When the fifth transition state in the aqueous cleavage of the Si-Si bond of SiF3-SiH3 (a cluster model of silicon) by NH2O⁻ (3 further explicit waters, etchant at 1 mol/L, associative path; at this point: Si-Si breaks) is calculated with ωB97M-V/SMD//B3LYP-D4, the Si-Si Wiberg bond order (bond to the leaving group) is 0.18, the intrinsic atomic orbital charge on the central Si is 1.92 e and the intrinsic atomic orbital charge on the leaving Si is -0.21 e.
We ran ωB97M-V/SMD//B3LYP-D4 on the transition state in the aqueous cleavage of the Si-Si bond of SiH(OSiH3)(SiH3)-SiH3 (a cluster model of silicon's native oxide) by acid hydrolysis with H3O⁺ (3 further explicit waters, etchant at 1 mol/L, direct path with no adduct; at this point: Si-O forms, Si-Si breaks and 2 H transfers) and found that its Si-Si Wiberg bond order (bond to the leaving group) is 0.25, its intrinsic atomic orbital charge on the central Si is 1.06 e, its intrinsic atomic orbital charge on the leaving Si is -0.12 e and its Si-O Wiberg bond order (forming bond) is 0.50.
We ran ωB97M-V/SMD//B3LYP-D4 on the second transition state in the aqueous oxidation of the Si-Si bond of SiH3-SiH3 (a cluster model of silicon) by HO2⁻ (4 further explicit waters, etchant at 1 mol/L, multistep oxidation; at this point: Si-O forms, Si-Si breaks, O-O breaks and H transfer) and found that its Si-Si Wiberg bond order (bond to the leaving group) is 0.68, its intrinsic atomic orbital charge on the central Si is 0.68 e and its intrinsic atomic orbital charge on the leaving Si is 0.32 e.
When the first intermediate in the aqueous cleavage of the Si-Si bond of Si(SiH3)2(OH)-SiH3 (a cluster model of silicon) by OH⁻ (6 further explicit waters, etchant at 1 mol/L, associative path; at this point: adduct) is calculated with ωB97M-V/SMD//B3LYP-D4, the Si-Si Wiberg bond order (bond to the leaving group) is 0.92, the intrinsic atomic orbital charge on the central Si is 0.77 e and the intrinsic atomic orbital charge on the leaving Si is 0.29 e.
We ran ωB97M-V/SMD//B3LYP-D4 on the first transition state in the aqueous oxidation of the Si-Si bond of Si(OH)-Si at a corner of a ten-atom cage cut from silicon and capped with H, as on a (111) face (a cluster model of silicon) by H2O2 with HF (3 further explicit waters, etchant at 1 mol/L, its parts already together, multistep oxidation; at this point: Si-O forms and 3 H transfers) and found that its Si-Si Wiberg bond order (bond to the leaving group) is 0.96, its intrinsic atomic orbital charge on the central Si is 0.62 e, its intrinsic atomic orbital charge on the leaving Si is 0.21 e and its Si-O Wiberg bond order (forming bond) is 0.30.
When the second transition state in the aqueous cleavage of the Si-Si bond of SiH(SiH3)(OH)-SiH3 (a cluster model of silicon) by HF2⁻ with NH4⁺ (3 further explicit waters, etchant at 1 mol/L, its parts already together, associative path; at this point: Si-Si breaks and 3 H transfers) is calculated with ωB97M-V/SMD//B3LYP-D4, the Si-Si Wiberg bond order (bond to the leaving group) is 0.10, the intrinsic atomic orbital charge on the central Si is 1.25 e and the intrinsic atomic orbital charge on the leaving Si is -0.27 e.